Task: estimate the PBEsol result for HgInAu6Mg4 [P2/m, no. 10].
Answer: volume 17.9 Å³ per atom